DFT results

GeSb₃ (space group R3̄m, rhombohedral) by DFT-HSE06 -> lowest zone-centre optic mode frequency (negative when imaginary) 46.09 cm-1
AsCsNa₂ (space group R3̄m, rhombohedral) by DFT-HSE06 -> calculated energy gap 0.6 eV
copper chromium diselenide (space group R3m, rhombohedral), at 10 GPa by DFT-r2SCAN (remark: without LO-TO splitting) -> highest phonon wavenumber at q = 0 (without LO–TO splitting) 326 cm-1
RhTa (space group Cmcm, orthorhombic) by DFT-r2SCAN -> enthalpy of formation -0.5 eV per atom
ZrTaAlC (space group P63mc) by DFT-PBEsol (remark: without LO-TO splitting) -> highest phonon wavenumber at q = 0 (without LO–TO splitting) 638 cm-1
MgPt₅ (space group Cmmm, orthorhombic) by DFT-HSE06 -> enthalpy of formation -0.5 eV per atom
BaF₆Fr₂Pb (space group R3, rhombohedral) by DFT-HSE06 -> atomic volume 24 Å^3/atom
S (space group P3221) by HSE06+D3 -> lattice parameter a 8.031 angstrom, length of lattice vector c 4.327 angstrom, density 1.983 g/cm^3, mean NN distance 2.041 angstrom [experiment: S (Fddd): density = 2.06 g/cm³ (293 K)]
C₂SiSnY₆ (space group Fm3̄m, cubic) by HISS -> near-Fermi-level density of states (DOS, window half-width ≈ 0.4 eV) 0.366 states/eV per atom
lithium aluminum disulfide (space group P3̄m1, trigonal) by DFT-PBEsol (remark: without LO-TO splitting) -> highest phonon wavenumber at q = 0 (without LO–TO splitting) 493 cm-1
MgScIrPt (space group F-43m) by DFT-r2SCAN -> atomic volume 16 Å^3/atom
Cd₄Mg₂S₃Se₃ (space group P3m1, trigonal), -1% biaxial strain in the (0001) plane by DFT-r2SCAN -> out-of-plane strain normal to (0001) 0.907 %
Sc2CuAgSe4 (space group Cm) by DFT-r2SCAN (remark: without LO-TO splitting) -> highest phonon wavenumber at q = 0 (without LO–TO splitting) 276 cm-1
HfPbSe₃Te (space group P3m1, trigonal) by r2SCAN+D3(BJ) -> enthalpy of formation -0.7 eV per atom
Pd₂V₃ (space group I4/mmm, tetragonal), on the lattice of V3Au2 by DFT-HSE06 -> lowest zone-centre optic mode frequency (negative when imaginary) 60.90 cm-1
Ag₂CuPt₃ (space group P3̄m1, trigonal) by r2SCAN+SOC -> atomic volume 15 Å^3/atom